Relaxed structures from a DFT study of self-trapped holes (a peroxide at charge +2) in amorphous In-Ga-Zn oxide (In:Ga:Zn = 5:1:3)

They can include metastable forms and reference structures, such as a clean host or a free molecule. Learned potentials proposed many of the starting structures, and made any amorphous part.

A periodic cell (Ga8In40O96Zn24, charge +2), relaxed in r2SCAN:
168
Lattice="13.0195 0 0 0 13.0195 0 0 0 13.0195" pbc="T T T"
O 10.788 10.453 0.098
In 12.745 6.35 0.159
O 5.474 0.705 0.294
In 1.126 0.993 0.316
O 3.365 6.569 0.306
O 0.528 8.425 0.266
O 6.974 7.943 0.374
In 2.723 8.702 0.429
In 8.972 7.366 0.49
O 9.526 2.339 0.583
In 5.449 6.518 0.615
O 11.045 7.301 0.584
O 12.116 0.528 0.695
In 3.831 12.314 0.73
In 11.586 2.775 0.794
In 7.946 3.851 0.752
Ga 6.219 9.582 0.777
O 5.757 4.295 0.891
O 2.518 10.766 0.942
In 1.94 4.397 1.059
O 4.702 8.73 1.355
In 11.804 9.145 1.44
Zn 9.148 0.652 1.545
O 0.628 2.755 1.463
Zn 9.297 10.799 1.508
O 7.296 10.817 1.695
O 2.454 0.71 1.954
O 0.527 5.808 2.041
O 9.588 8.957 2.04
Zn 5.73 0.962 2.19
Zn 12.122 12.608 2.425
O 10.983 3.829 2.51
O 2.3 8.443 2.631
O 12.809 10.773 2.563
O 10.137 12.295 2.575
O 7.618 0.675 2.71
O 8.765 6.291 2.653
Zn 1.81 10.452 2.708
O 2.826 3.869 2.811
O 7.819 3.927 2.801
O 5.44 6.302 2.787
O 4.83 12.335 2.764
In 4.852 4.249 2.873
Ga 1.588 2.043 3.205
O 5.462 2.356 3.446
Ga 9.541 4.555 3.418
Zn 0.857 7.46 3.363
In 4.254 8.12 3.359
O 12.023 8.308 3.432
O 0.138 0.788 3.556
In 12.504 4.812 3.587
In 6.434 11.282 3.593
Zn 7.157 6.007 3.69
In 9.994 7.695 3.67
Zn 3.161 12.76 3.848
In 7.578 2.206 4.061
O 5.639 9.493 4.232
O 0.7 3.331 4.346
O 2.545 11.068 4.321
O 10.754 5.737 4.357
Zn 9.528 12.144 4.396
In 12.359 10.207 4.566
O 2.821 1.456 4.666
O 0.81 6.186 4.846
O 9.157 3.367 4.902
O 4.246 4.371 5.047
In 2.198 4.617 5.025
O 7.676 12.133 5.063
Ga 12.787 0.607 5.305
O 4.09 7.342 5.28
O 10.421 10.616 5.286
O 10.858 0.575 5.513
In 4.607 2.29 5.462
O 9.093 7.873 5.518
O 0.811 9.149 5.504
O 6.935 5.596 5.557
O 6.66 2.364 5.904
O 0.014 11.873 5.852
Zn 10.372 2.361 6.043
Zn 5.038 5.861 6.127
In 5.096 8.957 6.204
Zn 10.715 5.781 6.28
In 1.915 10.718 6.341
Zn 0.504 7.488 6.356
O 11.478 3.941 6.645
O 0.444 1.631 6.71
In 7.787 3.943 6.693
Zn 7.921 6.943 6.834
O 3.216 12.319 6.81
In 10.202 8.903 6.897
Ga 7.299 12.018 6.888
O 1.555 4.368 7.043
In 10.968 12.018 7
O 11.644 7.252 7.148
O 6.165 10.584 7.158
Ga 0.061 3.358 7.308
In 2.296 0.971 7.41
O 3.869 2.287 7.397
O 9.135 5.392 7.404
O 3.495 9.633 7.354
O 6.256 7.734 7.467
O 9.239 2.502 7.641
O 11.556 10.122 7.706
O 6.367 0.273 7.839
O 8.945 11.882 7.781
Zn 4.467 11.366 7.938
O 4.48 5.447 7.977
O 1.276 7.583 8.153
Zn 7.733 1.564 8.372
O 8.801 8.391 8.393
In 2.154 5.646 8.575
Zn 6.974 9.349 8.596
O 12.023 12.743 8.622
O 6.827 3.419 8.652
In 10.386 4.045 8.659
In 4.716 3.5 8.842
O 1.494 10.665 8.881
O 12.329 3.099 9.039
In 12.33 7.206 9.19
In 5.378 6.906 9.317
In 2.754 8.883 9.25
O 1.751 0.748 9.444
In 12.427 10.827 9.405
Zn 5.67 0.325 9.679
O 0.338 5.522 9.71
O 7.396 6.274 9.721
O 5.05 8.938 9.686
Ga 8.685 11.803 9.676
O 10.476 6.075 9.841
Ga 8.959 7.246 9.846
O 4.364 11.864 9.847
In 12.607 1.202 9.885
O 2.854 4.003 9.869
O 3.225 6.893 9.942
O 7.306 10.663 9.988
O 7.92 0.484 10.088
O 4.778 1.914 10.418
O 10.275 11.225 10.446
O 9.454 3.523 10.479
In 7.535 4.356 10.473
O 12.16 8.898 10.455
In 2.277 11.807 10.525
Zn 5.498 10.463 10.76
In 2.654 2.096 10.851
Zn 0.081 4.095 10.971
O 5.473 4.519 10.98
O 10.986 1.065 11.208
Zn 10.372 9.483 11.347
O 2.448 9.615 11.314
O 0.116 11.577 11.334
O 5.278 5.917 11.433
In 9.012 1.585 11.543
O 0.627 2.213 11.532
In 3.119 5.466 11.491
O 9.156 8.087 11.46
Zn 10.216 5.073 11.579
Zn 0.513 9.608 11.744
O 7.299 2.792 12.032
O 2.674 0.189 12.111
In 11.182 12.273 12.176
O 1.214 5.225 12.297
In 5.237 2.691 12.438
O 11.75 4.426 12.475
O 3.254 3.369 12.6
O 8.574 5.424 12.591
O 5.577 10.945 12.655
O 8.788 12.754 12.831
Zn 6.95 12.319 12.987

A periodic cell (Ga8In40O96Zn24, charge +2), relaxed in HSE06:
168
Lattice="13.0195 0 0 0 13.0195 0 0 0 13.0195" pbc="T T T"
O 10.789 10.457 0.102
In 12.76 6.364 0.18
O 3.408 6.649 0.237
O 5.452 0.717 0.309
In 1.097 0.98 0.303
O 0.54 8.434 0.283
O 6.984 7.93 0.39
In 2.751 8.726 0.429
In 8.988 7.369 0.485
O 9.532 2.349 0.576
In 5.457 6.52 0.596
O 11.059 7.316 0.561
O 12.107 0.517 0.69
In 7.945 3.852 0.736
In 11.572 2.791 0.799
Ga 6.233 9.576 0.784
In 3.807 12.361 0.758
O 5.756 4.302 0.873
In 1.903 4.332 1.036
O 2.559 10.774 0.954
O 4.721 8.745 1.38
In 11.807 9.15 1.436
O 0.597 2.729 1.45
Zn 9.3 10.793 1.524
Zn 9.147 0.655 1.55
O 7.295 10.799 1.731
O 2.426 0.709 1.933
O 0.532 5.787 2.038
O 9.604 8.945 2.039
Zn 5.753 0.963 2.21
Zn 12.118 12.615 2.432
O 10.991 3.837 2.515
O 2.317 8.437 2.631
O 12.804 10.773 2.573
O 10.13 12.293 2.589
O 7.636 0.737 2.727
O 8.784 6.302 2.686
Zn 1.809 10.442 2.703
O 2.812 3.841 2.767
O 7.835 3.958 2.776
In 4.812 4.254 2.835
O 5.426 6.285 2.767
O 4.841 12.348 2.782
Ga 1.594 2.031 3.208
Zn 0.863 7.452 3.348
O 5.459 2.397 3.431
Ga 9.555 4.576 3.414
In 4.263 8.111 3.357
O 12.029 8.314 3.418
O 0.143 0.787 3.577
In 12.511 4.813 3.582
In 6.409 11.25 3.604
Zn 7.147 5.987 3.67
In 10.014 7.698 3.673
Zn 3.176 12.757 3.869
In 7.56 2.273 4.046
O 0.709 3.341 4.329
O 5.612 9.489 4.255
O 2.534 11.074 4.317
O 10.782 5.739 4.359
Zn 9.516 12.122 4.407
O 2.846 1.466 4.641
In 12.356 10.212 4.564
O 0.82 6.188 4.841
O 9.15 3.389 4.891
O 4.204 4.386 5.023
In 2.173 4.614 5.05
O 7.659 12.087 5.058
Ga 12.792 0.6 5.324
O 4.101 7.345 5.272
O 10.439 10.616 5.3
In 4.598 2.327 5.449
O 10.873 0.58 5.545
O 9.137 7.875 5.523
O 0.787 9.163 5.521
O 6.933 5.589 5.552
O 6.641 2.4 5.88
O 0.013 11.867 5.858
Zn 10.356 2.371 6.034
Zn 5.033 5.855 6.117
In 5.079 8.945 6.216
Zn 10.716 5.781 6.284
In 1.914 10.72 6.316
Zn 0.509 7.492 6.362
O 0.476 1.639 6.708
In 7.781 3.946 6.695
O 11.477 3.937 6.662
Zn 7.923 6.947 6.81
O 3.183 12.317 6.827
In 10.217 8.891 6.92
Ga 7.29 12.005 6.886
In 10.97 12.018 7.012
O 1.533 4.382 7.058
O 11.65 7.249 7.169
O 6.147 10.58 7.154
Ga 0.055 3.349 7.323
O 3.473 9.625 7.346
In 2.306 0.974 7.443
O 3.864 2.298 7.385
O 9.13 5.382 7.402
O 6.253 7.728 7.458
O 9.226 2.517 7.632
O 11.522 10.136 7.739
O 6.376 0.273 7.832
O 8.941 11.897 7.772
Zn 4.443 11.344 7.935
O 4.488 5.438 7.98
O 1.278 7.57 8.163
Zn 7.742 1.557 8.381
O 8.801 8.37 8.388
O 6.812 3.411 8.642
In 2.149 5.643 8.588
Zn 6.977 9.344 8.583
O 12.034 12.74 8.63
In 10.376 4.039 8.653
In 4.707 3.5 8.843
O 1.5 10.654 8.92
O 12.315 3.092 9.043
In 12.336 7.194 9.197
In 5.379 6.899 9.307
In 2.752 8.88 9.254
In 12.439 10.828 9.409
O 1.751 0.757 9.458
Zn 5.632 0.324 9.646
O 0.348 5.529 9.733
O 7.391 6.266 9.742
O 5.048 8.921 9.675
Ga 8.69 11.807 9.668
O 10.477 6.066 9.833
Ga 8.957 7.232 9.845
O 4.353 11.851 9.845
In 12.6 1.203 9.889
O 2.862 4.012 9.881
O 3.228 6.894 9.927
O 7.308 10.671 9.959
O 7.951 0.491 10.086
O 4.761 1.909 10.414
In 7.535 4.334 10.442
O 12.171 8.89 10.442
O 9.448 3.523 10.472
O 10.269 11.226 10.452
In 2.278 11.798 10.541
Zn 5.511 10.453 10.748
In 2.65 2.102 10.859
Zn 0.082 4.1 10.987
O 5.497 4.499 10.972
O 10.986 1.048 11.206
Zn 10.382 9.479 11.343
O 2.458 9.612 11.322
O 0.109 11.564 11.337
O 5.258 5.856 11.403
O 0.629 2.213 11.528
In 3.107 5.494 11.489
O 9.163 8.08 11.453
In 9.02 1.579 11.551
Zn 10.217 5.069 11.578
Zn 0.524 9.588 11.736
O 7.304 2.79 12.03
O 2.651 0.185 12.115
In 11.187 12.261 12.169
O 1.226 5.243 12.321
In 5.24 2.697 12.423
O 11.759 4.436 12.485
O 3.259 3.371 12.589
O 8.604 5.428 12.624
O 5.618 10.922 12.644
O 8.769 12.772 12.841
Zn 6.935 12.325 12.983
